Simulation summary

According to r2SCAN+rVV10, the reaction O-[C3H9Si]* + Hf(OiPr)4 → O-Hf(OiPr)3* + [C3H9Si]OiPr (Hf(OiPr)4 = tetraisopropoxohafnium) at a full inhibitor layer of (dimethylamino)trimethylsilane (bound by SiMe3(NMe2) + H* → SiC3H9* + C2H7N; 2.8 per nm²), less one molecule per cell, on a-SiO$_{2}$ (4.1 OH/nm²) (simulation cell cross-section 1.45 nm²) (remark: not checked against measurements; one patch of a glass that a learned potential made; the slab has a lower form; the top may be a constrained point on the way into the layer) has a transition-state energy referenced to the reactants at infinite separation of -0.34 eV.